one He atom on free-standing graphene with a trivacancy
functional: RPBE-D3(0) on r²SCAN+rVV10 geometries
remark: r2SCAN+rVV10 missed its lab check on the few such cases measured; assumes that the spin changes freely; partly strain, at r2SCAN+rVV10's lattice constant
through-plane migration barrier (physisorbed state → TS): 1.66 eV